| Crystal | Case | Theory | Remark | Smallest-magnitude ¹¹B A-tensor principal component [MHz] | Boron-11 HFC principal value (second largest in magnitude) [MHz] | Largest-magnitude principal value of A(¹¹B) [MHz] | Core spin-polarisation contribution to the ¹¹B Fermi contact term [MHz] |
|---|---|---|---|---|---|---|---|
| hexagonal BN | boron on the nitrogen site (BN), at the measured lattice, charge +1, spin 1/2, about C1 symmetry, nucleus: B with 2 N at 1.41 to 1.44 Å and 1 B at 1.83 Å, 1.83 Å from the atom with the most spin | HSE06 | the state is in doubt; in a test radical the isotropic part was over 25% off the all-electron value | 107 | 107 | 158 | -15.2 |